{"formula": "clean RuAl(110)", "case": "surface Ru atom (bonded to H, 6 Al and 4 Ru, and to 2 C of the adsorbate; 0.2 Å above the adsorbate-free surface's top heavy atom) beside reacted ZnEt2 (split into C2H5Zn (on Ru) and C2H5 (on Ru)), coverage 1.00 per nm²", "xc": "RPBE ΔSCF on r2SCAN+rVV10 geometries", "remark": "its lab check passed, but had no case like this; other products may be lower", "core-level Ru 3d5/2 binding-energy shift (relative to the substrate's own line) [eV]": 0.45}